DFT results

| compound | symmetry | system | functional | remark | result |
|---|---|---|---|---|---|
| rhombohedral NiCu2Al2 | R-3m, no. 166 | Ni-site Li, 1 of 7 replaced | PBEsol | - | average DOS within approximately ±0.4 eV of the Fermi level 0.529 states/eV per atom |
| SnMoSe4 | Cm | - | rVV10 | - | average DOS within approximately ±0.4 eV of the Fermi level 0.541 states/eV per atom |
| orthorhombic In5AlAs2Sb4 | Pmm2, no. 25 | neutral In-on-Sb antisite (site 4 of 4), periodic cell with 24 atoms | HSE06 | - | average DOS within approximately ±0.4 eV of the Fermi level 0.335 states/eV per atom |
| orthorhombic La3TiAl2O9 | Cmmm, no. 65 | neutral O vacancy (site 2 of 4), periodic cell with 30 atoms | PBEsol | - | average DOS within approximately ±0.4 eV of the Fermi level 0.250 states/eV per atom; spin polarization near the Fermi level 32.79 %; total magnetization of the cell 1.926 μ_B; largest atomic spin magnetic moment 0.560 μ_B |
| LiTiAlGa | Pmm2 | - | PBEsol | - | average DOS within approximately ±0.4 eV of the Fermi level 0.414 states/eV per atom |
| hexagonal NbSe2 | P6_3/mmc, no. 194 | - | r2SCAN+rVV10 | - | average DOS within approximately ±0.4 eV of the Fermi level 0.605 states/eV per atom |
| tetragonal Zr4WZn3 | P4/mmm, no. 123 | - | optPBE-vdW | - | average DOS within approximately ±0.4 eV of the Fermi level 0.726 states/eV per atom |
| rhombohedral In4PSb3 | R3m, no. 160 | neutral Sb self-interstitial, periodic cell with 32 atoms | HSE06 | doubtful: a label or description may not fit the structure that was computed | average DOS within approximately ±0.4 eV of the Fermi level 0.095 states/eV per atom |
| MgInBi | Pnma | - | PBEsol | - | average DOS within approximately ±0.4 eV of the Fermi level 0.251 states/eV per atom |
| cubic SrIn5 | F-43m, no. 216 | neutral Sr-on-In antisite (6-fold site), periodic cell with 24 atoms | HSE06 | - | average DOS within approximately ±0.4 eV of the Fermi level 0.425 states/eV per atom |
| Fe7Co5Ni2 | P4/mmm | Pt substituting for Fe (site 4 of 4), 14.3% Pt | PBEsol+SOC | - | average DOS within approximately ±0.4 eV of the Fermi level 0.921 states/eV per atom; total magnetization of the cell 27.01 μ_B; largest atomic spin magnetic moment 2.794 μ_B; maximum absolute site-resolved orbital moment m_orb 0.071 μ_B |
| Rh3Pb | Fmmm | - | r2SCAN | - | average DOS within approximately ±0.4 eV of the Fermi level 1.096 states/eV per atom; G_VRH 68.45 GPa; Hill Young's modulus E_H 184.6 GPa; ν (Hill average) 0.349; aggregate compressional wave velocity V_P 4.660 km/s; transverse elastic wave velocity in the polycrystal 2.246 km/s |
| monoclinic TaNb7As2P6 | Cm, no. 8 | neutral As vacancy (next to 6 Nb), periodic cell with 32 atoms | PBEsol | - | average DOS within approximately ±0.4 eV of the Fermi level 0.373 states/eV per atom |
| trigonal La2Pt2SbP | P3m1, no. 156 | neutral P-on-Pt antisite (next to 3 Sb), periodic cell with 24 atoms | r2SCAN | - | average DOS within approximately ±0.4 eV of the Fermi level 0.437 states/eV per atom |
| triclinic Ta2Sn3Se10 | P-1, no. 2 | - | HSE06+D3(BJ) | - | average DOS within approximately ±0.4 eV of the Fermi level 0.173 states/eV per atom |
| RuB | P-6m2 | Zn substituting for Ru, 25% Zn | HSE06 | - | average DOS within approximately ±0.4 eV of the Fermi level 0.141 states/eV per atom |